First-principles data

r2SCAN on r2SCAN+rVV10 geometries gives a Cl atom (in Cl2MoO2; bonded to Mo; one of 2 alike) of reacted MoO2Cl2 (inserted into a surface Ge-Ge bond) on Ge(100)-(2×1) with two H atoms per dimer, one at each end (coverage 0.78 per nm²) (remark: other products may be lower) a net Bader charge of the chlorine atom in the ground state of -0.54 e and an initial-state Cl 2p3/2 CLS range over like atoms (max − min) of 0.18 eV. r2SCAN gives interstitial Cl in Ni2Al3 (P-3m1) (most stable site, Cl next to 4 Al, host Ni displaced off the lattice sites) a Bader charge on Cl of -1.16 e and a QTAIM atomic basin volume of Cl of 20.2 Å3. r2SCAN on r2SCAN+rVV10 geometries predicts that a Cl atom (bonded to Ga of the surface) of reacted SiH2Cl2 (split into ClH2Si (on As) and Cl (on Ga)) on clean In0.5Ga0.5As(110) (coverage 0.69 per nm²) (remark: the alloy is an ordered stand-in; other products may be lower) has a net Bader charge of the chlorine atom in the ground state of -0.63 e, a QTAIM charge of Cl in the presence of the core hole, including the hole's charge of 0.05 e and a number of electrons gained by the adsorbate on core-hole formation from Bader analysis, which overestimates the charge transfer of 0.27. r2SCAN on r2SCAN+rVV10 geometries gives a Cl atom (bonded to W) of intact adsorbed WCl6 on surface-hydroxylated m-HfO2(-111) (2.3 OH_t and 2.3 OH_br per nm²) (coverage 0.76 per nm²) (remark: at best metastable, as a reacted form is lower; a bond of the surface opens) a net Bader charge of the chlorine atom in the ground state of -0.46 e. r2SCAN on r2SCAN+rVV10 geometries predicts that a Cl atom (bonded to As of the surface) of reacted Cl2 (split into Cl (on As) and Cl (on Ga)) on clean GaAs(110) (coverage 0.74 per nm²) (remark: other products may be lower) has a net Bader charge of the chlorine atom in the ground state of -0.47 e, a QTAIM charge of Cl in the presence of the core hole, including the hole's charge of 0.09 e and a number of electrons gained by the adsorbate on core-hole formation from Bader analysis, which overestimates the charge transfer of 0.40. r2SCAN on r2SCAN+rVV10 geometries predicts that a Cl atom (bonded to 3 Co of the surface; one of 2 alike) of reacted AlMeCl2 (split into CH3Al (on Co) and 2 × Cl (on Co)) on clean Co(0001) surface (coverage 1.19 per nm²) (remark: other products may be lower) has a net Bader charge of the chlorine atom in the ground state of -0.56 e, a QTAIM charge of Cl in the presence of the core hole, including the hole's charge of -0.05 e and a number of electrons gained by the adsorbate on core-hole formation from Bader analysis, which overestimates the charge transfer of 0.55. r2SCAN on r2SCAN+rVV10 geometries gives a Cl atom (bonded to Sn; accepting an H bond from O; one of 2 alike) of intact adsorbed SnCl2 on α-cristobalite SiO2(101) slab with single (Q3) silanols at a coverage of 4.9 nm⁻² (coverage 0.61 per nm²) a net Bader charge of the chlorine atom in the ground state of -0.64 e, a QTAIM charge of Cl in the presence of the core hole, including the hole's charge of 0.07 e and a number of electrons gained by the adsorbate on core-hole formation from Bader analysis, which overestimates the charge transfer of 0.09. r2SCAN gives an extra Cl atom in amorphous TaC (in one cell, at the most stable site, with nearby atoms Ta 2.57, Ta 2.62, Ta 2.73, C 2.79, Ta 2.81, C 2.85, C 2.89, C 2.94, Ta 3.15 Å away) (remark: a most stable site has a host atom moved to another place, and a lower one may have been missed; a learned potential made the glass) a Bader charge on Cl of -0.75 e, an estimated partial volume per Cl atom of 6.3 Å3 and a maximum host-atom displacement (C atom) of 3.00 Å. r2SCAN on r2SCAN+rVV10 geometries gives a Cl atom (bonded to Mo, and to Ti of the surface; one of 4 alike) of intact adsorbed MoCl5 on pristine C54 TiSi2(001) (coverage 0.64 per nm²) (remark: the thin slab distorts; the surface is metastable, as it has a lower form; at best metastable, as a reacted form is lower) a net Bader charge of the chlorine atom in the ground state of -0.62 e, a QTAIM charge of Cl in the presence of the core hole, including the hole's charge of -0.04 e, a number of electrons gained by the adsorbate on core-hole formation from Bader analysis, which overestimates the charge transfer of 0.56 and an initial-state Cl 2p3/2 CLS range over like atoms (max − min) of 0.08 eV. r2SCAN on r2SCAN+rVV10 geometries gives a Cl atom (in ClH2Si; bonded to Si) of reacted SiH2Cl2 (split into ClH2Si (on O) and Cl (on Zn)) on hydroxylated (0001) slab of wurtzite ZnO (bridging OH: 5.6 nm⁻²) (coverage 0.92 per nm²) (remark: the slab has an unscreened polarization field; other products may be lower) a net Bader charge of the chlorine atom in the ground state of -0.79 e, a QTAIM charge of Cl in the presence of the core hole, including the hole's charge of -0.01 e and a number of electrons gained by the adsorbate on core-hole formation from Bader analysis, which overestimates the charge transfer of 0.16. r2SCAN on r2SCAN+rVV10 geometries predicts that a Cl atom (bonded to Si of the surface) of reacted BCl3 (split into BCl2 (on Ge) and Cl (on Si)) on bare Si0.5Ge0.5(100), with buckled dimers (p(2×2)) (coverage 0.82 per nm²) (remark: one random arrangement of the alloy; other products may be lower) has a net Bader charge of the chlorine atom in the ground state of -0.77 e, a QTAIM charge of Cl in the presence of the core hole, including the hole's charge of -0.03 e and a number of electrons gained by the adsorbate on core-hole formation from Bader analysis, which overestimates the charge transfer of 0.21. r2SCAN on r2SCAN+rVV10 geometries predicts that a Cl atom (in BCl2; bonded to B, and to Pt of the surface) of the adsorbed product of the step BCl3 → BCl2* + Cl* on clean Pt(111) surface (coverage 0.94 per nm²) (remark: the program warned about the relaxation's electronic state; the product may have lower forms) has a net Bader charge of the chlorine atom in the ground state of -0.55 e, a QTAIM charge of Cl in the presence of the core hole, including the hole's charge of -0.03 e and a number of electrons gained by the adsorbate on core-hole formation from Bader analysis, which overestimates the charge transfer of 0.68. r2SCAN gives a chlorine interstitial in Pd2Si (P-62m) (most stable site, Cl next to 9 Pd and 2 Si, host Si displaced off the lattice sites) a Bader charge on Cl of -0.52 e and a QTAIM atomic basin volume of Cl of 16.2 Å3. r2SCAN gives migration of the chlorine interstitial in Al3Nb (I4/mmm) (at the highest saddle for diffusion in three dimensions, Cl next to 3 Al and 2 Nb, host Al displaced off the lattice sites) a Bader charge on Cl of -1.37 e and a QTAIM atomic basin volume of Cl of 17.2 Å3. r2SCAN predicts that a chlorine interstitial in TiRu (Pm-3m) (most stable site, Cl next to 2 Ru and 4 Ti) has a Bader charge on Cl of -0.98 e and a QTAIM atomic basin volume of Cl of 13.2 Å3. r2SCAN on r2SCAN+rVV10 geometries gives a Cl atom (bonded to W, and to Ta of the surface; Cl-W 2.43 Å, Cl-surface Ta 2.41 Å; one of 2 alike) of intact adsorbed WCl5 on clean, distorted cubic TaN(100) surface (coverage 0.65 per nm²) (remark: the thin slab distorts; the surface is metastable, as it has a lower form) a net Bader charge of the chlorine atom in the ground state of -0.56 e, a QTAIM charge of Cl in the presence of the core hole, including the hole's charge of -0.03 e and a number of electrons gained by the adsorbate on core-hole formation from Bader analysis, which overestimates the charge transfer of 0.67.